crystal & system & method & remark & defect-induced initial-state C 1s core-level shift for one atom 3.2 Å from the defect center [eV] & defect-induced initial-state Si 2p binding-energy shift averaged over 2 atoms 3.3 Å from the defect center [eV] & defect-induced initial-state Si 2p core-level shift for one atom 3.7 Å from the defect center [eV] \\
\hline
SiO$_2$/4H-SiC(11$\bar{2}$0) interface & interstitial C (charge -2; 6.5 Å into the 4H-SiC from the interface; nearest its centre are C at 0.0 Å, C at 1.5 Å and Si at 1.7 Å) in a stack & PBEsol on HSE06 geometries & atoms' shifts narrowly missed their lab check; one small model of the interface & -0.58 & -0.56 & -0.90 \\